Computed values

With DD-r2SCAN, we obtain for a Ta dopant on a Si site in β-trisilicon tetranitride in #176 (N↑ − N↓ equivalent to 1 μB at q = -2 and 0 μB at q = -3) (remark: such values missed their lab check) a reorganization energy in charge state -2, from the optimized geometry of charge state -3 of 1.73 eV and a reorganization energy in charge state -3, from the optimized geometry of charge state -2 of 1.44 eV. Calculations on a Ti dopant on a Hf site in ferroelectric orthorhombic hafnium dioxide (N↑ − N↓ equivalent to 1 μB at q = +1 and 0 μB at q = 0) with HSE (remark: the same atoms are lower as another defect; from an extrapolated curve; such values missed their lab check) yield a reorganization energy in charge state +1, from the optimized geometry of charge state 0 of 1.09 eV and an electron–phonon coupling strength (Huang–Rhys factor) in charge state +1, from the geometry of charge state 0 of 31. Calculations on an interstitial Mo atom in 4H-carborundum in #186 (N↑ − N↓ equivalent to 2 μB at q = +2 and 1 μB at q = +1) with r²SCAN (remark: the spin is unsure; such values missed their lab check) yield a reorganization energy in charge state +2, from the optimized geometry of charge state +1 of 0.27 eV, an electron–phonon coupling strength (Huang–Rhys factor) in charge state +2, from the geometry of charge state +1 of 3.5, an accepting-mode phonon energy ħΩ for charge state +2, along the +2/+1 configuration coordinate of 66 meV, a reorganization energy in charge state +1, from the optimized geometry of charge state +2 of 0.28 eV, an electron–phonon coupling strength (Huang–Rhys factor) in charge state +1, from the geometry of charge state +2 of 3.5 and an accepting-mode phonon energy ħΩ for charge state +1, along the +2/+1 configuration coordinate of 68 meV. Calculations on a P dopant on a Si site in alpha-quartz silicon(IV) oxide (N↑ − N↓ equivalent to 0 μB at q = +1 and 1 μB at q = 0) with r²SCAN (remark: one charge is never the lowest (negative U); from an extrapolated curve; such values missed their lab check) yield a reorganization energy in charge state 0, from the optimized geometry of charge state +1 of 3.87 eV and an electron–phonon coupling strength (Huang–Rhys factor) in charge state 0, from the geometry of charge state +1 of 87. With HSE, we obtain for an interstitial F atom in indium gallium zinc oxide in #10 (ordered cations, spin moment of 3 μB in the +2 charge state and 2 μB in the +1 charge state, with the +1 state in a metastable geometry) (remark: the same atoms are lower as another defect; from an extrapolated curve; such values missed their lab check) a reorganization energy in charge state +2, from the optimized geometry of charge state +1 of 0.85 eV and an electron–phonon coupling strength (Huang–Rhys factor) in charge state +2, from the geometry of charge state +1 of 30. Calculations on an interstitial O atom complexed with substitutional Se in elemental silicon (N↑ − N↓ equivalent to 0 μB at q = +2 and 1 μB at q = +1) with HISS (remark: such values missed their lab check) yield a reorganization energy in charge state +2, from the optimized geometry of charge state +1 of 0.22 eV, an electron–phonon coupling strength (Huang–Rhys factor) in charge state +2, from the geometry of charge state +1 of 8.8, an accepting-mode phonon energy ħΩ for charge state +2, along the +2/+1 configuration coordinate of 25 meV, a reorganization energy in charge state +1, from the optimized geometry of charge state +2 of 0.08 eV, an electron–phonon coupling strength (Huang–Rhys factor) in charge state +1, from the geometry of charge state +2 of 4.6 and an accepting-mode phonon energy ħΩ for charge state +1, along the +2/+1 configuration coordinate of 17 meV.